{"formula": "niobium(IV) carbide", "sg": "P63/mmc, No. 194", "xc": "r2SCAN meta-GGA", "solar-weighted absorptance of a planar surface [%]": 41, "plasmonic quality factor −ε1/ε2 at 633 nm": 0.15, "reflectance at 633 nm [%]": 55, "polarization contrast in reflectance at 633 nm [points]": 9, "median-to-maximum ratio of the plasma frequencies along the three principal axes": 0.85}
{"formula": "LiTiPd2", "sg": "I4/mmm", "xc": "r2SCAN meta-GGA", "solar-weighted absorptance of a planar surface [%]": 41, "plasmonic quality factor −ε1/ε2 at 350 nm": 0.08, "reflectance at 350 nm [%]": 50, "daylight transmittance at a film thickness of 10 nm [%]": 25, "polarization contrast in reflectance at 350 nm [points]": 4, "median-to-maximum ratio of the plasma frequencies along the three principal axes": 0.55}
{"formula": "Y4NiCu3Si4", "sg": "P-6m2", "xc": "r2SCAN meta-GGA", "solar-weighted absorptance of a planar surface [%]": 44, "plasmonic quality factor −ε1/ε2 at 633 nm": 0.50, "reflectance at 633 nm [%]": 57, "polarization contrast in reflectance at 633 nm [points]": 15, "median-to-maximum ratio of the plasma frequencies along the three principal axes": 1}
{"formula": "PdPb2", "sg": "Fm-3m, No. 225", "xc": "r2SCAN meta-GGA", "solar-weighted absorptance of a planar surface [%]": 20, "plasmonic quality factor −ε1/ε2 at 633 nm": 2.60, "reflectance at 633 nm [%]": 86, "daylight transmittance at a film thickness of 10 nm [%]": 39, "polarization contrast in reflectance at 633 nm [points]": 0, "median-to-maximum ratio of the plasma frequencies along the three principal axes": 1}
{"formula": "Co2Si-type Pd2Sn", "xc": "r2SCAN meta-GGA", "solar-weighted absorptance of a planar surface [%]": 39, "plasmonic quality factor −ε1/ε2 at 633 nm": 0.46, "reflectance at 633 nm [%]": 59, "daylight transmittance at a film thickness of 10 nm [%]": 34}
{"formula": "Th2NiAs2Po4", "sg": "Amm2, No. 38", "xc": "r2SCAN+rVV10", "solar-weighted absorptance of a planar surface [%]": 41, "plasmonic quality factor −ε1/ε2 at 633 nm": 0.00, "reflectance at 633 nm [%]": 52}
{"formula": "NiPS", "sg": "P213, No. 198", "xc": "r2SCAN meta-GGA", "solar-weighted absorptance of a planar surface [%]": 52, "plasmonic quality factor −ε1/ε2 at 633 nm": 0.00, "reflectance at 633 nm [%]": 40}
{"formula": "Zr2Cu", "sg": "I4/mmm", "xc": "r2SCAN meta-GGA", "solar-weighted absorptance of a planar surface [%]": 38, "median-to-maximum ratio of the plasma frequencies along the three principal axes": 1}
{"formula": "ScRh5P", "sg": "P4/mmm, No. 123", "xc": "r2SCAN meta-GGA", "solar-weighted absorptance of a planar surface [%]": 37, "plasmonic quality factor −ε1/ε2 at 450 nm": 0.29, "reflectance at 450 nm [%]": 63, "polarization contrast in reflectance at 450 nm [points]": 4}
{"formula": "LiCaBi2I", "sg": "P4/nmm, No. 129", "xc": "r2SCAN+rVV10", "solar-weighted absorptance of a planar surface [%]": 36, "plasmonic quality factor −ε1/ε2 at 633 nm": 3.17, "reflectance at 633 nm [%]": 69, "daylight transmittance at a film thickness of 10 nm [%]": 76, "polarization contrast in reflectance at 633 nm [points]": 67}
{"formula": "Pd4ZnAl3", "sg": "P4/mmm, No. 123", "xc": "r2SCAN meta-GGA", "solar-weighted absorptance of a planar surface [%]": 24, "plasmonic quality factor −ε1/ε2 at 633 nm": 3.34, "reflectance at 633 nm [%]": 84, "daylight transmittance at a film thickness of 10 nm [%]": 65, "polarization contrast in reflectance at 633 nm [points]": 6}
{"formula": "sudburyite (palladium antimonide)", "xc": "r2SCAN meta-GGA", "solar-weighted absorptance of a planar surface [%]": 28, "plasmonic quality factor −ε1/ε2 at 800 nm": 0.79, "reflectance at 800 nm [%]": 73, "daylight transmittance at a film thickness of 10 nm [%]": 29, "polarization contrast in reflectance at 800 nm [points]": 11}